rock-salt ZrN, Cr_Zr by DFT (r2SCAN) (remark: not checked against measurements) => Ω_rel -5.0 Å3, on-site magnetic moment of the solute 2.5 μB, defect-induced magnetic moment change ΔM 2.4 μB, formation energy sensitivity to equibiaxial tensile strain in the (001) plane, ∂E_form/∂ε 130 meV/%, dE_f/dε (uniaxial stress ∥ [100], tensile ε > 0) 53 meV/%
LiAl (space group Fd-3m), interstitial Al, Al-Li dumbbell on Li's site, oriented about ⟨1-10⟩ by DFT (r2SCAN) => ΔV_rel, 108-site supercell 31.6 Å3
MnP-type NiSi (space group #62), In_Si by DFT (r2SCAN) (remark: not checked against measurements) => Ω_rel 9.3 Å3, formation energy sensitivity to equibiaxial tensile strain in the (001) plane, ∂E_form/∂ε -107 meV/%, dE_f/dε (uniaxial stress ∥ [100], tensile ε > 0) -49 meV/%
rock-salt MgO, (V_Mg + Sn_Mg) complex, ground-state configuration along the migration path by hybrid DFT (HSE06) (remark: not checked against measurements) => V_rel (q = 0) 6.3 Å3
polar orthorhombic HfO2 (space group #29), V_Hf, lowest formation energy configuration for each q by DD-r2SCAN (remark: not checked against measurements) => relaxation volume of the defect with charge -2, electron chemical potential at the VBM 5.7 Å3, V_rel (q = -2, E_F = CBM) 2.0 Å3, slope of defect formation energy vs. (001) biaxial tensile strain, charge state -2, Fermi level at VBM 11 meV/%, formation energy change per unit tensile strain under [100] uniaxial stress, q = -2, E_F at the valence band maximum 80 meV/%
zinc-blende SiGe (space group F-43m), interstitial Co, an ordered alloy, in its lowest form at each charge by DFT (r2SCAN) (remark: not checked against measurements) => relaxation volume of the defect with charge +1, electron chemical potential at the VBM 4.7 Å3, V_rel (q = +1, E_F = CBM) 1.9 Å3, slope of defect formation energy vs. (001) biaxial tensile strain, charge state +1, Fermi level at VBM -32 meV/%, formation energy change per unit tensile strain under [110] uniaxial stress, q = +1, E_F at the valence band maximum -15 meV/%
zinc-blende SiC, Al_Si, lowest formation energy configuration for each q by hybrid DFT (HSE06) (remark: not checked against measurements) => relaxation volume of the defect with charge -1, electron chemical potential at the VBM 3.8 Å3, V_rel (q = -1, E_F = CBM) 4.2 Å3, slope of defect formation energy vs. (001) biaxial tensile strain, charge state -1, Fermi level at VBM -74 meV/%, formation energy change per unit tensile strain under [110] uniaxial stress, q = -1, E_F at the valence band maximum -39 meV/%
A-La2O3, Ti_La, lowest formation energy configuration for each q by hybrid DFT (HSE06) (remark: not checked against measurements) => relaxation volume of the defect with charge +2, electron chemical potential at the VBM 2.1 Å3, V_rel (q = +2, E_F = CBM) 3.8 Å3
HfZrO4 (space group Pc), F on O's site next to a vacancy of O, an ordered alloy, in its lowest form at each charge by hybrid DFT (HSE06) (remark: not checked against measurements) => relaxation volume of the defect with charge +1, electron chemical potential at the VBM -1.2 Å3, V_rel (q = +1, E_F = CBM) 0.6 Å3, slope of defect formation energy vs. (001) biaxial tensile strain, charge state +1, Fermi level at VBM -6 meV/%, formation energy change per unit tensile strain under [100] uniaxial stress, q = +1, E_F at the valence band maximum -18 meV/%
Cu (space group #225), (V_Cu + Mg_Cu) complex, ground-state configuration along the migration path by RPBE (remark: the same calculation in PBEsol missed its lab check) => Ω_rel 2.0 Å3
cubic TiC, vanadium replacing Ti by DFT (PBEsol) (remark: not checked against measurements) => Ω_rel -2.7 Å3, formation energy sensitivity to equibiaxial tensile strain in the (001) plane, ∂E_form/∂ε 70 meV/%, dE_f/dε (uniaxial stress ∥ [100], tensile ε > 0) 29 meV/%
Al (space group #225), substitutional Mg on the Al site at the (111) intrinsic stacking fault by r2SCAN (VASP) => relaxation volume far from the fault 5.3 Å3
wurtzite AlN, K_Al, lowest formation energy configuration for each q by hybrid DFT (HSE06) (remark: not checked against measurements) => relaxation volume of the defect with charge -2, electron chemical potential at the VBM 17.3 Å3, V_rel (q = -2, E_F = CBM) 3.3 Å3, slope of defect formation energy vs. (001) biaxial tensile strain, charge state -2, Fermi level at VBM -579 meV/%, formation energy change per unit tensile strain under [100] uniaxial stress, q = -2, E_F at the valence band maximum -205 meV/%
C54 TiSi2, O_i, ground-state configuration along the migration path by DFT (PBEsol) (remark: a rival form or path lies close; not checked against measurements) => Ω_rel 8.1 Å3
wurtzite BeO (space group P63mc), interstitial H, in the lowest form on its migration path by DFT (r2SCAN) (remark: a rival form or path lies close; not checked against measurements) => relaxation volume of the defect with charge +1, electron chemical potential at the VBM 4.6 Å3, V_rel (q = +1, E_F = CBM) 12.5 Å3
Pt1 Si1 (space group #62), substitutional O (O_Pt) in the off-centre configuration by DFT (PBEsol) (remark: the crystal distorts easily, so it may depend on the cell) => ΔV_rel, 192-site supercell -2.6 Å3, shortest defect–Si distance 1.75 Å, off-center displacement of the O defect atom 1.20 Å, Bader charge of the O defect atom -1.73 e
Al1 Cu3 (space group #59), Cl_Cu, Cu 2b site, a < b by DFT (r2SCAN) => ΔV_rel, 192-site supercell 11.2 Å3, shortest defect–Cu distance 2.47 Å, off-center displacement of the Cl defect atom 0.27 Å, Bader charge of the Cl defect atom -0.78 e
diamond-cubic Ge (space group #227), (O_i + N_Ge) complex, lowest formation energy configuration for each q by DFT (r2SCAN) => relaxation volume of the defect with charge -1, electron chemical potential at the VBM -5.8 Å3, V_rel (q = -1, E_F = CBM) -13.3 Å3, minimum dE_f/dε over defect orientations for biaxial tensile strain in the (001) plane, q = -1, E_F at the VBM 30 meV/%, (dE_f/dε_∥)_max over orientations, (001) biaxial strain, tension positive, q = -1, E_F = E_VBM 37 meV/%, lowest slope of formation energy vs. tensile strain among defect orientations, uniaxial stress along [110], charge -1, Fermi level at the valence band maximum -89 meV/%, upper limit over orientations of the formation energy vs. tensile strain slope, uniaxial stress along [110], charge -1, Fermi energy at the valence band edge 119 meV/%
TiSi (space group Pnma), interstitial Ti, Ti-Ti dumbbell on Ti's site, lowest such form found by DFT (r2SCAN) => ΔV_rel, 96-site supercell 22.0 Å3, QTAIM charge of the Ti interstitial atom 0.53 e
Al3 Ti1 (space group #139), Al_i, Al-Al split interstitial at an Al site, axis close to ⟨001⟩, Al3Ti-type (D0_22) structure by DFT (r2SCAN) => ΔV_rel, 108-site supercell 22.0 Å3
C1 Ta1 (space group #225), Cl at a vacancy trap on the C sublattice, Cl with 6 Ta and 12 C neighbors by DFT (r2SCAN) (remark: rough, from a coarse k-mesh) => Ω_rel 11.8 Å3
Al1 Hf1 (space group #63), substitutional C (C_Al) in the off-centre configuration by DFT (r2SCAN) => ΔV_rel, 192-site supercell -4.9 Å3, shortest defect–Hf distance 2.23 Å, off-center displacement of the C defect atom 0.84 Å
beta-Si3N4 (space group #176), Tc_Si, lowest formation energy configuration for each q by hybrid DFT (HSE06) (remark: not checked against measurements) => relaxation volume of the defect with charge +1, electron chemical potential at the VBM 6.6 Å3, V_rel (q = +1, E_F = CBM) 8.8 Å3
Ga1 In1 O4 Zn1 (space group #10), Sb_Ga, ordered cation arrangement, most stable geometry at each charge q by DD-r2SCAN (remark: not checked against measurements) => relaxation volume of the defect with charge +2, electron chemical potential at the VBM 11.9 Å3, V_rel (q = +2, E_F = CBM) 19.3 Å3, slope of defect formation energy vs. (001) biaxial tensile strain, charge state +2, Fermi level at VBM 51 meV/%, formation energy change per unit tensile strain under [100] uniaxial stress, q = +2, E_F at the valence band maximum -10 meV/%